According to HSE06 on r2SCAN+rVV10 geometries, perovskite BaTiO3 with 1 K for Ba and 1 Nb for Ti in 8 formula units (one quasi-random cell, stress-free) (remark: not checked against measurements) has a total energy relative to the perovskite end members (0.875 BaTiO3 + 0.125 KNbO3) of 21.1 meV per formula unit.